DFT results

ScTiSbO6 [P-31c, no. 163], Mg dopant on a Sc site / r2SCAN with HSE06 band edges / (-/0) level relative to the valence band maximum: 0.90 eV / (-/0) level's depth below the conduction band minimum: 3.53 eV
β-Si3N4 [P63/m], Ge on Si's site next to a vacancy of N / r²SCAN / (+/3+) level relative to the valence band maximum: -0.47 eV / (0/+) level relative to the valence band maximum: 1.95 eV / (-/0) level relative to the valence band maximum: 2.41 eV / (2-/-) level relative to the valence band maximum: 4.04 eV / (3-/2-) level relative to the valence band maximum: 4.09 eV